At the RPBE//rev-vdW-DF2 level, the decomposition of SiH₂Cl₂* to SiH₂Cl* + Cl* over silicon-terminated CoSi₂(111) with preadsorbed cobalt (5.4 atoms/nm²) (1.12 nm² cell) (remark: not checked against measurements; an adsorbed state may be short-lived; it may split as it lands) shows a ΔEr (each adsorbed species calculated separately) of -0.25 eV. According to rev-vdW-DF2//r²SCAN+rVV10, the ligand transfer F* + SiBr4 → Br* + SiFBr3, which hands Br to a top Al atom (originally bonded to 5 F) on α-AlF3(01-12) at its fivefold site (1.92 nm² cell) (remark: not checked against measurements; the ligand ends on another atom) has a reaction energy ΔE = E(separated products) − E(separated reactants) of -0.10 eV and a desorption energy of the product molecule of 0.09 eV. According to r²SCAN on r²SCAN+rVV10 geometries, the reaction In-O + H2S → In-SH + H-O of one molecule with one In-O bond in amorphous InGaZnO4 (at one 2.12 Å bond picked as typical, with the attacked In bonded to 5 O, and the leaving O to 4 In at angles of 90°, 99° and 117° to the bond) (remark: the same calculation in r2SCAN+rVV10 missed its lab check on reaction energies; a learned potential made the glass; other bonds change too; the search is unsure in glasses with a metal; the attacked bond doesn't fully break) has a ΔE_rxn (vs. free molecule + empty glass, negative = favourable) of 2.95 eV. According to r²SCAN on r²SCAN+rVV10 geometries, the reaction Al-O + H2S → Al-SH + H-O of one molecule with one Al-O bond in vitreous LaAlO₃ (at one 1.72 Å bond picked as typical, with the attacked Al bonded to 4 O, and the leaving O to 1 Al and 2 La at angles of 127° and 127° to the bond) (remark: the same calculation in r2SCAN+rVV10 missed its lab check on reaction energies; a learned potential made the glass; other bonds change too; the search is unsure in glasses with a metal; the molecule falls apart with no barrier; the attacked bond doesn't fully break; includes a lasting rearrangement of the glass) has a ΔE_rxn (vs. free molecule + empty glass, negative = favourable) of 1.69 eV. At the RPBE//r²SCAN+rVV10 level, the reaction PH* → P* + H* (decomposition of an adsorbed fragment; the group's H moves to a surface Ge atom that is bonded to its site) bridging neighbouring atoms of two dimers in one row (Ge and Ge) on otherwise unpassivated Ge(001)-(2×1) (2.56 nm² cell) (remark: not checked against measurements; the surface rearranged as it relaxed) shows a reaction energy to the product at the most stable site found of -0.11 eV. According to RPBE//rev-vdW-DF2, the reaction ZrHF3* + H* → ZrF3* + H2* on Al-terminated D023-ZrAl3(110) (remark: this method puts whole depositions too far uphill) has a ΔEr (each adsorbed species calculated separately) of 0.73 eV. At the rev-vdW-DF2//r²SCAN+rVV10 level, the reaction O-H* + SiH2(NMe2)2 → O-SiH2(NMe2)* + HNMe2 (first ligand exchange) on α-cristobalite SiO₂(101) with a single-silanol density of 4.9 nm⁻² (1.63 nm² cell) (remark: not checked against measurements; other bonds change too) shows a reaction energy after byproduct desorption, relative to the separated reactants of -0.81 eV, a ΔE (separated reactants → adsorbed products, before desorption) of -1.54 eV and a desorption energy of the gaseous byproduct of 0.74 eV. According to RPBE//rev-vdW-DF2, the reaction Ti(N(CH3)2)2(NH)Cl* → Ti(N(CH3)2)2(HCl)N* on N/Ti-terminated TiN(100) (remark: this method puts whole depositions too far uphill) has a ΔEr (each adsorbed species calculated separately) of 2.24 eV. At the rev-vdW-DF2//r²SCAN+rVV10 level, the ligand transfer O* + SOF2 → O-SOF* + F*, which hands F to a top In atom (originally bonded to 5 O) on In₂O₃ (bixbyite), (111) surface, no adsorbates (1.78 nm² cell) (remark: not checked against measurements) shows an energy of the product relative to the separated reactants of -0.48 eV. At the rev-vdW-DF2 level, the reaction SiHOC(CF3)(CHC(CF3)(O))* → SiOC(CF3)(CHC(CF3)(O))* + H* on Ir(100) (remark: not checked against measurements) shows a ΔEr (each adsorbed species calculated separately) of -0.27 eV. At the r²SCAN+rVV10//rev-vdW-DF2 level, dissociation of adsorbed SiHOC(CH₃)(CHC(CH₃)(O)) into adsorbed SiOC(CH₃)(CHC(CH₃)(O)) and an adsorbed H atom on the (111) surface of Pt (remark: not checked against measurements) shows a ΔEr (each adsorbed species calculated separately) of -0.10 eV. According to r²SCAN+rVV10//rev-vdW-DF2, the reaction O3* → O2* + O* on Rh(211) precovered with 1.7 (MeCp) per nm² (1.78 nm² cell) (remark: not checked against measurements; an adsorbed state may be short-lived; it may split as it lands; the layer rearranges into a lower form than its reference; the layer has a lower arrangement that the search missed; the slab's lower magnetic state isn't used) has a ΔEr (each adsorbed species calculated separately) of -2.91 eV.